Task: estimate the DFT (LDA) result for SnSi5 (P3m1).
Answer: elastic modulus C44 48.94 GPa

Task: estimate the MACE-MPA-0 (machine-learned potential) result for Ga5NP2As2 (R3m).
Answer: elastic modulus C44 32.45 GPa, Poisson's ratio (Voigt–Reuss–Hill average) 0.325, HV (empirical estimate) 4.479 GPa, longitudinal wave velocity of the polycrystalline aggregate 4.909 km/s, vt (polycrystal) 2.498 km/s and Debye temperature from elastic constants 306.7 K